Computed values

Ni(CH3O)Cl···CH3OH precursor complex on the gas-phase protolysis pathway to Ni(CH3O)2 + HCl, triplet
functional: r2SCAN-D4//ωB97X-D3(BJ)
remark: not checked against measurements
H_rel (298 K, separated reactants as zero): -72.4 kJ/mol

the product complex of the gas-phase ligand exchange TaH3F2 + SiH4 → TaH4F + SiH3F, singlet
functional: PW6B95-D3(BJ)//ωB97X-D3(BJ)
remark: not checked against measurements
H_rel (298 K, separated reactants as zero): 28.3 kJ/mol

the reactant complex of the gas-phase protolysis Ta((CH3)3CN)(N(CH3)2)3 + (CH3)2NNH2 → Ta(CH3N(CH3)NH)((CH3)3CN)(N(CH3)2)2 + HN(CH3)2, singlet
functional: r2SCAN-D4//ωB97X-D3(BJ)
remark: not checked against measurements
H_rel (298 K, separated reactants as zero): -42.7 kJ/mol

encounter complex of HfI4 and (CH3)3CNH2 in the gas-phase protolysis yielding Hf((CH3)3CNH)I3 and HI, singlet
functional: PW6B95-D3(BJ)//ωB97X-D3(BJ)
remark: not checked against measurements
H_rel (298 K, separated reactants as zero): -88.6 kJ/mol

ligand-transfer intermediate in the gas-phase reaction HfI4 + Ga(CH3)3 → Hf(CH3)I3 + Ga(CH3)2I, singlet, with both the old and the new bonds, off the path
functional: r2SCAN-D4//ωB97X-D3(BJ)
remark: not checked against measurements
H_rel (298 K, separated reactants as zero): -30.6 kJ/mol

reactant complex (RC) for the addition reaction MoO2Cl2 + HCOOH → MoO(HCOO)(OH)Cl2 in the gas phase, singlet
functional: PBE0-D3(BJ)//ωB97X-D3(BJ)
remark: not checked against measurements
H_rel (298 K, separated reactants as zero): -45.2 kJ/mol

reactant complex of the gas-phase ligand exchange Cu(dmap)2 + AlCl3 → Cu(dmap)Cl + Al(dmap)Cl2, doublet; dmap: 1-dimethylamino-2-propoxide
functional: PBE0-D3(BJ)//ωB97X-D3(BJ)
remark: not checked against measurements
H_rel (298 K, separated reactants as zero): -249.9 kJ/mol

the product complex of the gas-phase protolysis MnCp2 + HCl → MnCpCl + CpH, sextet
functional: PBE0-D3(BJ)//ωB97X-D3(BJ)
remark: not checked against measurements; a ground state's spin is unsure
H_rel (298 K, separated reactants as zero): -88.7 kJ/mol

product complex of the gas-phase ligand exchange Ir(Me-amd)(CO)2 + Al(CH3)3 → Ir(CH3)(CO)2 + Al(Me-amd)(CH3)2, singlet; Me-amd: N,N'-dimethylacetamidinate
functional: PBE0-D3(BJ)//ωB97X-D3(BJ)
remark: not checked against measurements
H_rel (298 K, separated reactants as zero): -171.9 kJ/mol

pre-reactive complex for gas-phase ligand exchange between RuHF4 and BH3 to form RuH2F3 and BH2F, quartet
functional: ωB97M-V//ωB97X-D3(BJ)
remark: not checked against measurements
H_rel (298 K, separated reactants as zero): -53.5 kJ/mol

the reactant complex of the gas-phase protolysis GaF3 + PH3 → Ga(PH2)F2 + HF, singlet
functional: PW6B95-D3(BJ)//ωB97X-D3(BJ)
remark: not checked against measurements
H_rel (298 K, separated reactants as zero): -85.1 kJ/mol

reactant complex of the gas-phase oxidative addition MoHCp(CO)2 + N2H4 → MoH(NH2)2Cp(CO)2, singlet
functional: PBE0-D3(BJ)//ωB97X-D3(BJ)
remark: not checked against measurements
H_rel (298 K, separated reactants as zero): -145.0 kJ/mol